| formula | symmetry | system | functional | remark | result |
|---|---|---|---|---|---|
| reaction Mo(PhMe)* → Mo* + PhMe* on Mo(110) | - | - | optB88-vdW//rev-vdW-DF2 | this method puts whole depositions too far uphill | reaction energy for separately adsorbed reactants and products -0.08 eV |
| reaction MoHCp2* → MoCp2* + H* on Mo/N-terminated β-Mo2N(001) | - | - | optB88-vdW//rev-vdW-DF2 | this method puts whole depositions too far uphill | reaction energy for separately adsorbed reactants and products -0.14 eV |
| a free-standing (011) film of 8 cation layers cut from polar orthorhombic (Pca21) Hf0.5Zr0.5O2 | - | polar axis c, Hf and Zr in alternate planes, with 1 NH3 taken up on each face per 37 Å² cell | r²SCAN on r²SCAN+rVV10 geometries | not checked against measurements; includes the effect of the field from its faces' net charge; it may have no barrier to the lower form; rough, as the bare film leaves this phase; only metastable | ΔE_ads per NH₃ vs. the bare slab (exothermic if negative) -0.377 eV |
| a single Ru adatom on Cu(111) | - | - | r²SCAN+rVV10 | - | closest Cu separation at the diffusion saddle point (lowest-barrier hop) 2.39 Å; height h at the TS of the most favorable hop, above the top atom of the clean surface 1.87 Å; Bader charge at the saddle point for the most favorable hop 0.09 e; adatom spin moment magnitude (Hirshfeld) at the lowest-barrier hopping saddle point 2.59 Bohr magnetons |
| hexagonal ZnO | P6₃mc | WZ, [0001] tension, other σ_ij = 0 | r²SCAN | this method missed its lab check | ideal tensile strength (ITS, first local maximum in true stress) 28.0 GPa; ideal strength normalized by Young's modulus 0.192 |
| reaction Rh(acac)3* → Rh(CH3C(O)CHC(CH2)O)(acac)2* + H* on Rh(111) precovered with 10.2 Si per nm² | - | 1.57 nm² cell, acac: acetylacetonate | rev-vdW-DF2 | the barrier may be too high, as the path starts above the reactants' lowest state; the surface itself rearranges | d_TS(C-H), breaking bond 1.57 Å; absolute value of the transition-state imaginary frequency, frozen slab 855 1/cm; total net Bader charge of the adsorbed species in the TS geometry -2.10 e; E_ZPE(TS) − E_ZPE(IS) -0.21 eV |
| Ru2Al3 | I4/mmm | N trapped at a vacancy of Al, the lowest of the inequivalent Al sites | r²SCAN+rVV10 on rescaled r²SCAN geometries | not checked against measurements | log₁₀ c_v for 50% N trapping at 100 °C (c_v in vacancies per host atom) -10.4; log₁₀ c_v for 50% N trapping at 400 °C (c_v in vacancies per host atom) -6.1; log₁₀ c_v for 50% N trapping at 800 °C (c_v in vacancies per host atom) -4.0 |
| pseudomorphic Nb on clean W-terminated WC(0001) | - | - | rev-vdW-DF2 | the same calculation in r2SCAN+rVV10 missed its lab check on wetting | energy cost per film atom of growing monolayer 1 from strain-free bulk metal (negative when wetting is favoured) -0.07 eV; formation energy per atom of monolayer 2 relative to the unstrained bulk metal 0.10 eV; formation energy per atom of monolayer 3 relative to the unstrained bulk metal 0.08 eV; change in surface free energy from the first ML at 0 K, with the metal chemical potential set to the bulk metal -0.15 J m-2 |